DFT results

TiNi9Zn2 (P4/mmm, #123), neutral V_Ni defect (site 2 of 4), 48-atom cell
functional: PBEsol
density of states within about 0.4 eV of the Fermi energy: 1.103 states/eV per atom
spin polarisation near the Fermi level: -26.95 %
total magnetic moment per cell: 8.47 μ_B
maximum local spin moment: 0.498 μ_B

ordered Ge0.125Si0.875 (C2/m, #12)
functional: GFN1-xTB (tight binding)
remark: doubtful
density of states within about 0.4 eV of the Fermi energy: 0.732 states/eV per atom

Pd3Ni4 (R3m, #160), Mn_Ni defect (site 4 of 4), 25% Mn
functional: optB88-vdW
density of states within about 0.4 eV of the Fermi energy: 1.532 states/eV per atom
spin polarisation near the Fermi level: -34.45 %
total magnetic moment per cell: 6.001 μ_B
maximum local spin moment: 3.167 μ_B

Hf2Mn3Ga (P63/mmc)
functional: HSEsol
density of states within about 0.4 eV of the Fermi energy: 0.515 states/eV per atom

BaMgCu (P4/nmm, #129)
functional: r2SCAN
density of states within about 0.4 eV of the Fermi energy: 0.701 states/eV per atom

CaIr2Sn2 (P4/nmm, #129), neutral Sn_Ir defect (5-fold site), 30-atom cell
functional: vdW-DF3-opt1
density of states within about 0.4 eV of the Fermi energy: 0.415 states/eV per atom

HfFeCo4 (F-43m, #216), neutral H_i defect, 24-atom cell
functional: PBEsol
density of states within about 0.4 eV of the Fermi energy: 1.187 states/eV per atom
spin polarisation near the Fermi level: -58.65 %
total magnetic moment per cell: 28.9 μ_B
maximum local spin moment: 2.761 μ_B

ZrCu4Al8 (Immm, #71), neutral V_Al defect (site 3 of 4), 26-atom cell
functional: r2SCAN
density of states within about 0.4 eV of the Fermi energy: 0.267 states/eV per atom

Mg3Al13 (Amm2, #38), neutral V_Al defect (site 7 of 7), 32-atom cell
functional: r2SCAN
remark: doubtful: the k-mesh, or the interpolation on it, may be too coarse
density of states within about 0.4 eV of the Fermi energy: 0.349 states/eV per atom

V5RhSi2 (P-4m2, #115)
functional: r2SCAN
density of states within about 0.4 eV of the Fermi energy: 0.637 states/eV per atom

La4GaSn3 (Pmm2, #25), Pb_Ga defect, 1 in 4
functional: r2SCAN
density of states within about 0.4 eV of the Fermi energy: 0.756 states/eV per atom

Ti3Ag4 (I4/mmm, #139)
functional: AM05
density of states within about 0.4 eV of the Fermi energy: 0.698 states/eV per atom
spin polarisation near the Fermi level: 7.31 %
maximum local spin moment: 0.544 μ_B

AuCuSn2 (P3m1), As substituting for Sn (site 4 of 8), 1 in 24
functional: HSE06
density of states within about 0.4 eV of the Fermi energy: 0.302 states/eV per atom

Ti2RhGa3 (P63/mmc, #194), Si_Ga defect (11-fold site), 1 in 18
functional: r2SCAN
density of states within about 0.4 eV of the Fermi energy: 0.519 states/eV per atom

Cr3Si-type Mo3Si
functional: AM05
density of states within about 0.4 eV of the Fermi energy: 0.485 states/eV per atom

ordered Zr0.5Ti0.5Se2 (P2/m, #10), Bi_Zr defect, 1 in 4
functional: HSE06+D3(BJ)
density of states within about 0.4 eV of the Fermi energy: 0.221 states/eV per atom

ScAg3Zn2 (P63/mmc, #194)
functional: PBEsol
density of states within about 0.4 eV of the Fermi energy: 0.500 states/eV per atom

ordered Ta0.75Nb0.25Cr2 (P-4m2, #115)
functional: PBEsol
density of states within about 0.4 eV of the Fermi energy: 1.073 states/eV per atom
alloy formation enthalpy from the Fd-3m parent compounds TaCr2 and NbCr2: -0.316 meV/atom

Ni4AuAl3 (P4/mmm), neutral Au vacancy, 32-atom cell
functional: LDA
remark: doubtful: the average over energy may be far from the value at the Fermi level itself, and can even change the other way
density of states within about 0.4 eV of the Fermi energy: 0.477 states/eV per atom

Y2TaPt4Ge3 (C222), Cu substituting for Pt (site 3 of 3), 1 in 12
functional: PBEsol
density of states within about 0.4 eV of the Fermi energy: 0.559 states/eV per atom

Zr5Ge3 (Fmmm, #69)
functional: HSE06
density of states within about 0.4 eV of the Fermi energy: 0.676 states/eV per atom

SmRu2P2 (I4/mmm, #139), S_P defect, 10% S
functional: PBEsol
density of states within about 0.4 eV of the Fermi energy: 1.722 states/eV per atom
spin polarisation near the Fermi level: 77.03 %
total magnetic moment per cell: 28.77 μ_B
maximum local spin moment: 5.559 μ_B

Fe2Ni7 (P-31m, #162), neutral V_Ni defect (next to 6 Fe and 6 Ni), 27-atom cell
functional: HSE06
density of states within about 0.4 eV of the Fermi energy: 0.259 states/eV per atom
spin polarisation near the Fermi level: -32.79 %
total magnetic moment per cell: 35.76 μ_B
maximum local spin moment: 3.319 μ_B

Cr3Ta2NbC6 (P3m1, #156), P_C defect (site 5 of 6), 1 in 24
functional: r2SCAN
density of states within about 0.4 eV of the Fermi energy: 0.344 states/eV per atom
spin polarisation near the Fermi level: 24.92 %
total magnetic moment per cell: 25.64 μ_B
maximum local spin moment: 2.361 μ_B

1T-NbTe2 (P-3m1)
functional: OFR2
density of states within about 0.4 eV of the Fermi energy: 0.589 states/eV per atom

NaBa3Ru2O9 (P-3m1, #164), neutral C_i defect, 30-atom cell
functional: LDA
density of states within about 0.4 eV of the Fermi energy: 0.502 states/eV per atom

BaLaTe2 (P63/mmc, #194), neutral La_i defect, 32-atom cell
functional: HSE06
density of states within about 0.4 eV of the Fermi energy: 0.443 states/eV per atom

ordered Ta0.125Nb0.875 (I4/mmm, #139), neutral V_Nb defect (site 1 of 3), 32-atom cell
functional: r2SCAN
density of states within about 0.4 eV of the Fermi energy: 1.331 states/eV per atom

CrMnPd6 (P4/mmm, #123), Mo_Mn defect, 1 in 4
functional: r2SCAN
density of states within about 0.4 eV of the Fermi energy: 1.002 states/eV per atom
spin polarisation near the Fermi level: 29.59 %
total magnetic moment per cell: 26.92 μ_B
maximum local spin moment: 4.322 μ_B

CaMnNiP2 (I-4m2)
functional: HSE06
density of states within about 0.4 eV of the Fermi energy: 0.245 states/eV per atom

Ti2WAl (P4/mmm, #123), neutral Al_W defect, 32-atom cell
functional: r2SCAN
density of states within about 0.4 eV of the Fermi energy: 0.591 states/eV per atom

Pt3In2 (P63/mmc, #194), Sn_In defect (site 1 of 3), 1 in 16
functional: MS1
density of states within about 0.4 eV of the Fermi energy: 0.214 states/eV per atom